Calculated properties

Q: What does LAK on r2SCAN geometries give for a Zn atom (neighbours O at 1.94, 1.95, 2.05, 2.18 and 2.36 Å; nearest metal Zn at 2.74 Å; 4.52 Å from the defect) at interstitial H (charge 0; as H on metal; nearest metals Zn at 1.7 Å, Zn at 1.7 Å, Zn at 2.6 Å, Zn at 2.7 Å and Zn at 3.0 Å) in InGaZnO4 quenched into the amorphous state at 270 K ps⁻¹ (remark: a learned potential made the glass; this form is never the stable one in HSE06)?
A: The net s spin on the atom (in its PAW sphere) is -0.003 electrons, the net p spin on the atom (in its PAW sphere) is 0.004 electrons and the net d spin on the atom (in its PAW sphere) is 0.017 electrons.